Simulation summary

HSE06 + SOC gives the Al₀.₈₁₂₅Ga₀.₁₈₇₅N/Al₀.₅₆₂₅Ga₀.₄₃₇₅N interface grown on AlN(0001) (remark: this method failed a lab check: barrier for holes) a valence-band edge of Al₀.₈₁₂₅Ga₀.₁₈₇₅N above that of Al₀.₅₆₂₅Ga₀.₄₃₇₅N of -0.271 eV.

HSE06 + SOC gives the Zn₀.₃₇₅Cd₀.₆₂₅S/In₀.₅Ga₀.₅P interface grown on Ge(110) a valence-band edge of Zn₀.₃₇₅Cd₀.₆₂₅S above that of In₀.₅Ga₀.₅P of -0.984 eV, a calculated bandgap of Zn₀.₃₇₅Cd₀.₆₂₅S of 2.442 eV and a calculated bandgap of In₀.₅Ga₀.₅P of 1.944 eV.